optB88-vdW run on Nb3W4 (space group Cm, monoclinic), sheared by +4.5% between the [010] and [001] axes (remark: doubtful: the differences between the cells may be largely numerical noise or rounding) finished: average DOS within approximately ±0.2 eV of the Fermi level = 0.540 states/eV per atom
WC run on TaNbC2 (space group P4/mmm), at 10 GPa finished: average DOS within approximately ±0.2 eV of the Fermi level = 0.329 states/eV per atom, average Fermi velocity = 8.709 10⁵ m/s
PBE run on Cr2PAs (space group Pmn21), +3% uniaxial strain along [010], other dimensions held finished: average DOS within approximately ±0.2 eV of the Fermi level = 0.931 states/eV per atom, maximum local spin moment = 1.018 μ_B, σ_uniaxial (tensile > 0) = 6.746 GPa
PBEsol run on MnP-type PtGe (space group Pnma) finished: average DOS within approximately ±0.2 eV of the Fermi level = 0.267 states/eV per atom
SCAN run on TaN (space group P63/mmc, hexagonal) finished: average DOS within approximately ±0.2 eV of the Fermi level = 0.235 states/eV per atom
LDA run on Li4MoO4 (space group I4/m, tetragonal) finished: average DOS within approximately ±0.2 eV of the Fermi level = 0.340 states/eV per atom, spin polarization P close to the Fermi level = 43.37 %
PBE run on V6Cu2CO (space group P4/mmm, tetragonal) finished: average DOS within approximately ±0.2 eV of the Fermi level = 1.061 states/eV per atom
LDA (VWN) run on ZrTe2 (space group P-3m1, trigonal), +1.5% equibiaxial strain in (0001), other strain components zero finished: average DOS within approximately ±0.2 eV of the Fermi level = 0.330 states/eV per atom, average Fermi velocity = 4.941 10⁵ m/s